Computed values

formula & space group & method & formation energy [eV per atom] \\
\hline
TiTaWCu & F-43m & HSE06 hybrid DFT & 0.1 \\
TaW$_{4}$Mo & Cmm2 & MACE-MPA-0 (machine-learned potential) & 0.0 \\
MgNi$_{2}$Ga & P4/mmm & DFT (PBEsol) & -0.3 \\
RhPtZnSn & Pmmm & r2SCAN meta-GGA & -0.5 \\
TiNi$_{4}$Cu & F-43m & TM & -0.2 \\
Ga$_{3}$Al$_{2}$Bi$_{5}$ & I-4m2 & HSE06 hybrid DFT & 0.0 \\
NaLi$_{5}$H$_{4}$At$_{2}$ & C222 & optB88-vdW & -0.7 \\
AgInSn$_{2}$ & P4/mmm & r²SCAN+rVV10+SOC & 0.1 \\